Computed values

compound  symmetry  case  method  density of states within about 0.4 eV of the Fermi energy [states/eV per atom]
monoclinic GaNi8Y3  Cm  neutral Ga on the Y site (next to 1 Ga, 12 Ni and 3 Y), supercell size: 36 atoms  r²SCAN  0.762
cubic InMnV6  Pm-3  Cu on the Mn site, substitution level 1/4  HSE  0.679